Computed values

Task: estimate the DFT (PBEsol) result for Sr2ZnO3 (Immm) (remark: without LO-TO splitting).
Answer: top zone-centre optical mode 534 1/cm

Q: What does PET-OMAD-S (machine-learned potential) give for tetragonal BeHg3Te4 (I-42m) (remark: without LO-TO splitting)?
A: The top zone-centre optical mode is 422 1/cm.

Q: What does rSCAN give for cubic ZrAuCuIn (F-43m) (on the lattice of ZrIrCuIn)?
A: The electronic density of states near the Fermi level (within about 0.2 eV) is 0.329 states/eV per atom and the mean magnitude of the group velocity on the Fermi surface is 6.956 10⁵ m/s.

Task: estimate the r²SCAN+D3(BJ) result for tetragonal ordered AuBr0.5I0.5 (P-42_1m) (-1% uniaxial strain along [110]) (remark: without LO-TO splitting).
Answer: top zone-centre optical mode 227 1/cm

Q: What does HSE06 hybrid DFT give for orthorhombic BeHg3S2Se2 (Fmm2)?
A: The volume is 24 Å3/atom.

Task: estimate the EV93 result for orthorhombic YZn3Ru2 (Cmmm).
Answer: calculated band gap Eg 0.0 eV

Task: estimate the HSE12s result for AlBNP (P3m1).
Answer: calculated band gap Eg 2.1 eV

Task: estimate the PBEsol+D3(BJ) result for trigonal ordered In0.5Ga0.5Se (P3m1).
Answer: volume 25 Å3/atom

Q: What does vdW-DF2 give for Cu2CdSnTe4 (I-42m)?
A: The E_form is -0.2 eV atom⁻¹.

Q: What does PET-OMAD-S+D3(BJ) (machine-learned potential) give for tetragonal Cu2InAlTe4 (I-42m)?
A: The elastic tensor component C44 is 28.35 GPa, the Hill-averaged Poisson ratio is 0.345, the polycrystalline longitudinal elastic wave velocity vl is 3.782 km/s, the speed of sound (shear waves, polycrystal) is 1.837 km/s and the elastic-constant Debye temperature TD is 204.2 K.

Task: estimate the BEEF-vdW result for cubic ScAgCuIn (F-43m).
Answer: electronic density of states near the Fermi level (within about 0.2 eV) 0.415 states/eV per atom and mean magnitude of the group velocity on the Fermi surface 5.727 10⁵ m/s

Q: What does DFT (PBEsol) give for orthorhombic MoNiSi (Imma) (on the lattice of MoNiGa)?
A: The calculated band gap Eg is 0.0 eV.

Q: What does DFT (PBEsol) give for tetragonal Cs2SrH4 (I4/mmm) (on the lattice of Cs2CaH4)?
A: The softest optical mode frequency at q = 0 (negative if unstable) is 48.77 1/cm, the direction-averaged optical dielectric constant is 3.556, the n_avg (long-wavelength limit, mean over directions) is 1.886 and the optical anisotropy Δn (ne − no) is 0.009.

Q: What does optB88-vdW give for Fe2CoSi (I-4m2)?
A: The electronic density of states near the Fermi level (within about 0.4 eV) is 0.600 states/eV per atom, the spin polarization ratio near the Fermi energy is 1.93 % and the largest on-site spin moment is 2.586 Bohr magnetons.

Task: estimate the MS-PBEl result for tetragonal Zr2Cd3 (P4/nmm) (remark: doubtful).
Answer: electronic density of states near the Fermi level (within about 0.2 eV) 0.679 states/eV per atom

Task: estimate the SCAN+rVV10 result for hexagonal potassium dichloroiodate(I) (P6_3/mmc).
Answer: CBM effective mass 0.81 m₀

Task: estimate the SevenNet-0 (machine-learned potential) result for Ga2Al3N3P2 (R3m) (remark: without LO-TO splitting).
Answer: top zone-centre optical mode 677 1/cm

Task: estimate the HSE06 hybrid DFT result for monoclinic ordered CdS0.75Te0.25 (Cm) (-1.5% uniaxial strain along [100], other dimensions held) (remark: without LO-TO splitting).
Answer: top zone-centre optical mode 285 1/cm

Q: What does DFT (PBEsol) give for Ba2CaB2O6 (R-3m)?
A: The calculated minimum direct band gap is 4.330 eV.

Task: estimate the HSE06 hybrid DFT result for Ga3NAs2 (I-4m2).
Answer: calculated minimum direct band gap 0.265 eV

Task: estimate the r2SCAN meta-GGA result for rhombohedral BaCuGa2 (R-3m).
Answer: calculated density 5.939 g/cc, avg. NN distance rNN 2.757 Å, unit-cell parameter a 4.241 Å, c 18.33 Å and mean distance d_avg of the 6 nearest atoms from the Cu site 2.527 Å

Task: estimate the r2SCAN meta-GGA result for half-Heusler TaIrGe.
Answer: E_form -0.7 eV atom⁻¹

Task: estimate the DFT-LDA result for monoclinic GaAlB2N4 (Pm).
Answer: volume 8 Å3/atom

Task: estimate the r2SCAN meta-GGA result for Pb4SSe3 (R-3m).
Answer: volume 29 Å3/atom

Task: estimate the r2SCAN meta-GGA result for orthorhombic Sc3Hf2AlRh6 (Immm) (-3.6% biaxial strain in the (010) plane).
Answer: unit-cell parameter a 4.382 Å, length of lattice vector b 6.720 Å, c 13.12 Å, calculated density 9.767 g/cc, avg. NN distance rNN 2.719 Å and minimum first-shell distance around Al 2.739 Å

Task: estimate the r2SCAN meta-GGA result for orthorhombic MnCoNi4 (Pmm2).
Answer: volume 11 Å3/atom

Task: estimate the PET-MAD-S 1.6 (machine-learned potential) result for tetragonal ZrHfZn (I4mm) (remark: without LO-TO splitting).
Answer: top zone-centre optical mode 182 1/cm

Q: What does HSE06 hybrid DFT give for monoclinic Ag2ZnGeS3Te (Cm)?
A: The volume is 24 Å3/atom.

Task: estimate the DFT (PBEsol) result for Hf2S (P63/mmc) (+1.2% uniaxial strain along [11-20]) (remark: without LO-TO splitting).
Answer: top zone-centre optical mode 325 1/cm

Q: What does TASK give for rhombohedral RbZn4P3 (R-3m) (on the lattice of KZn4P3)?
A: The calculated band gap Eg is 0.8 eV.

Task: estimate the r2SCAN meta-GGA result for monoclinic CaMgScWO6 (Cm).
Answer: electronic density of states near the Fermi level (within about 0.2 eV) 0.440 states/eV per atom

Task: estimate the r²SCAN+rVV10 result for trigonal Cu2AlSi2 (P-3m1).
Answer: calculated band gap Eg 0.0 eV